Ag₂CaPbBr₆ (R3)
functional: PBEsol
static relative permittivity: 12.1

K₂Ag₂TiSe₄ (C222)
functional: r²SCAN
static relative permittivity: 11.3

YTl₂BiSeS₃ (Pm)
functional: PBEsol
remark: doubtful
static relative permittivity: 43.3

NaZn₂GaO₄ (I4̄2m)
functional: PBEsol
static relative permittivity: 7.9

PbSn₂ZnSeS₃ (Cm)
functional: r²SCAN
remark: doubtful
static relative permittivity: 26.1

SnPbSi₂O₈ (Cmmm)
functional: PBEsol
remark: doubtful
static relative permittivity: 16.3

Li₃PSe₄ (I4̄2m)
functional: LDA
static relative permittivity: 8.0

Be₆S₅O (P31m), (0001) in-plane biaxial strain of +1.6%, no out-of-plane cell relaxation
functional: PBEsol
static relative permittivity: 8.2

scheelite-type CaMoO₄, under uniaxial strain of +2% in the [001] direction, other dimensions fixed
functional: r²SCAN
static relative permittivity: 11.0
measured: unstrained CaMoO4 (scheelite, I41/a): static permittivity 9.5 (ceramic, microwave, 2% Mo excess, sintered at 1000 C)

CsRbK₂Br₄ (P2/m)
functional: r²SCAN
static relative permittivity: 5.1

K2PtSeS (C2/c)
functional: r²SCAN
static relative permittivity: 9.0

Sr₃CdC₄N₈ (R3̄m)
functional: PBEsol
static relative permittivity: 9.9

SrAgSCl (P4/nmm), +1.2% [001] uniaxial strain
functional: r2SCAN+D3(BJ)-ATM
static relative permittivity: 25.7

CsHS (P21/m), -1% biaxial strain in the (010) plane
functional: PBEsol
static relative permittivity: 10.4

Be₂SnGeP₄ (I4̄)
functional: PBEsol
remark: doubtful
static relative permittivity: 12.7

CsGaBr3 (C2/m)
functional: PBEsol
static relative permittivity: 5.7